First-principles data

the dissociation of SiF4* into SiF3* and F* on the Si-terminated Mo3Si(110) surface precovered with 14.8 Si atoms/nm² (slab cell with a surface area of 1.35 nm²) was studied in rev-vdW-DF2 (remark: the layer has a lower arrangement that the search missed), where its F-Si distance in the transition state (breaking bond) equals 1.87 Å, its magnitude of the transition state's imaginary frequency (rigid slab) equals 110 cm-1, its net Bader charge on the adsorbate in the transition state equals -0.67 e and its zero-point correction to the forward barrier equals -0.05 eV.